Calculated properties

## GaN with 8.33% cation-site La doping in the layered-hexagonal (h-BN-type) phase, layers held planar, εxx = εyy = -1% referred to the wurtzite phase's (0001) plane, one SQS realization, Ga44La4N48
HSE06 on r²SCAN+rVV10 geometries results
remark: this method missed its lab check
computed E_gap (counting any defect levels): 2.5 eV

## rock salt GaN with compensating vacancies on 2.08% of the cation sites and compensating vacancies on 2.08% of the N sites, no external stress, supercell composition Ga47N47
HSE06 on r²SCAN+rVV10 geometries results
remark: this method missed its lab check
computed E_gap (counting any defect levels): 1.8 eV

## Li and Y co-doped wurtzite ZnO (4.17% and 4.17% of cation sites, respectively), fully relaxed Zn44Li2Y2O48 supercell, one special quasi-random structure
r²SCAN+rVV10 results
remark: the same calculation in HSE06 missed its lab check
computed E_gap (counting any defect levels): 1.4 eV

## tetragonal (P42/nmc) Hf0.5Zr0.5O2 with W on 12.5% of the cation sites and compensating vacancies on 6.25% of the cation sites, stress-free, one quasi-random Zr14Hf12W4O64 cell
HSE06 results
remark: not checked against measurements; the tetragonal cell is distorted, and is tetragonal only on average
computed E_gap (counting any defect levels): 4.3 eV

## Ca and Ti co-doped wurtzite AlN (16.7% and 16.7% of cation sites, respectively), fully relaxed Al32Ca8Ti8N48 supercell, one special quasi-random structure
HSE06 results
remark: this method missed its lab check
computed E_gap (counting any defect levels): 2.6 eV

## rutile TiO2, (100) film strained 50% of the way to the lattice of MoO2, space group Pnnm
r²SCAN+rVV10 results
remark: not checked against measurements
computed E_gap: 2.3 eV

## wurtzite AlN with Yb on 33.3% of the cation sites, stress-free, one quasi-random Al32Yb16N48 cell
HSE06 on r²SCAN+rVV10 geometries results
remark: this method missed its lab check; 4f levels left out
computed E_gap (counting any defect levels): 4.2 eV

## Nb,N-codoped t-Hf0.5Zr0.5O2 (P42/nmc) with 6.25% Nb on the cation sublattice and 3.12% N on the anion sublattice, fully relaxed Hf15Zr15Nb2O62N2 supercell, one special quasi-random structure
HSE06 on r²SCAN+rVV10 geometries results
remark: not checked against measurements
computed E_gap (counting any defect levels): 4.8 eV

## In-substituted polar orthorhombic ZrO2 with In on 6.25% of cation sites and 1.56% of the O sites vacant to compensate it, fully relaxed Zr30In2O63 supercell, one special quasi-random structure
PBEsol results
remark: not checked against measurements
computed E_gap (counting any defect levels): 3.4 eV

## Zn and Mo co-doped wurtzite AlN (25% and 8.33% of cation sites, respectively), fully relaxed Al32Zn12Mo4N48 supercell, one special quasi-random structure
PBEsol results
remark: the same calculation in HSE06 missed its lab check
computed E_gap (counting any defect levels): 0.0 eV

## Al0.67Sc0.33N with 8.33% cation-site Y doping in the layered-hexagonal (h-BN-type) phase, layers held planar, εxx = εyy = 0% referred to the wurtzite phase's (0001) plane, one SQS realization, Al28Sc16Y4N48
LDA results
remark: the same calculation in HSE06 missed its lab check
computed E_gap (counting any defect levels): 1.0 eV

## Zn and Nb co-doped wurtzite GaN (16.7% and 8.33% of cation sites, respectively), fully relaxed Ga36Zn8Nb4N48 supercell, one special quasi-random structure
HSE06 results
remark: this method missed its lab check
computed E_gap (counting any defect levels): 2.4 eV

## wurtzite AlN with zirconium substituted on 6.25% of cation sites and a compensating cation-vacancy concentration of 2.08% of cation sites, fully relaxed Al44Zr3N48 supercell, one special quasi-random structure
HSE06 on r²SCAN+rVV10 geometries results
remark: this method missed its lab check
computed E_gap (counting any defect levels): 3.7 eV

## Be and Ti co-doped wurtzite GaN (12.5% and 12.5% of cation sites, respectively), fully relaxed Ga36Be6Ti6N48 supercell, one special quasi-random structure
r2SCAN results
remark: the same calculation in HSE06 missed its lab check
computed E_gap (counting any defect levels): 1.9 eV

## ZrO2 in the polar orthorhombic Pca2₁ phase with Sr on 6.25% of the cation sublattice, layered by filling adjacent cation planes ⊥ b in turn, and charge-compensating vacancies on 3.12% of O sites, no external stress, supercell composition Zr30Sr2O62
HSE06 results
remark: not checked against measurements
computed E_gap (counting any defect levels): 5.0 eV

## Ca-Zr co-doped h-BN-like Al0.75Sc0.25N (4.17% Ca, 4.17% Zr of cation sites), constrained to be planar, fully relaxed Al32Sc12Zr2Ca2N48 supercell, one special quasi-random structure
HSE06 on r²SCAN+rVV10 geometries results
remark: this method missed its lab check
computed E_gap (counting any defect levels): 2.8 eV